Simulation summary

Crystal & Case & Method & Remark & Result \\
\hline
CH₃C(O)CHCHCHC* → CH₃C(O)CHCCHC* + H* on Ru(0001) & - & RPBE//rev-vdW-DF2 & not checked against measurements & reaction energy for separately adsorbed reactants and products -0.27 eV \\
W(110) with 0.9×10¹⁴ F/cm² on its terrace & etch step *WF3 + *F → WF4(g) (the W is an adatom, and takes F from the terrace), cell area 1.13 nm² & rev-vdW-DF2//r2SCAN+rVV10 & not checked against measurements & E_rxn to the adsorbed product state 0.29 eV \\
C₂H₆* → 2 CH₃* on Ir(111) & - & rev-vdW-DF2 & not checked against measurements & reaction energy for separately adsorbed reactants and products 0.03 eV \\
CH₂NH₂(ads) → CH₂NH(ads) + H(ads) on tetragonal MoSi₂(110) (Mo/Si termination) & - & RPBE//rev-vdW-DF2 & not checked against measurements & reaction energy for separately adsorbed reactants and products -0.10 eV \\
reaction MoH2(EtCp)2* → MoH2(EtCp)* + (EtCp)* on Mo(110) & - & RPBE//rev-vdW-DF2 & this method puts whole depositions too far uphill & reaction energy for separately adsorbed reactants and products -0.70 eV \\
decomposition of surface-bound Rh(CF₃C(O)CC(CF₃)O) to adsorbed Rh and adsorbed CF₃C(O)CC(CF₃)O on rhodium (111) & - & optB88-vdW//rev-vdW-DF2 & this method puts whole depositions too far uphill & reaction energy for separately adsorbed reactants and products 0.30 eV \\
the reaction Ti(CH3)CpCl2* → TiCpCl2* + CH3* on Al-terminated Al3Ti(110) & - & RPBE//rev-vdW-DF2 & this method puts whole depositions too far uphill & reaction energy for separately adsorbed reactants and products -1.03 eV \\
the reaction SiCl2F* → SiCl2* + F* on Si-terminated C54-TiSi2(111) & - & RPBE//rev-vdW-DF2 & not checked against measurements & reaction energy for separately adsorbed reactants and products 0.20 eV \\